Computed values

AgZn2AlO4 (No. 31) by r2SCAN -> bulk modulus K 139 GPa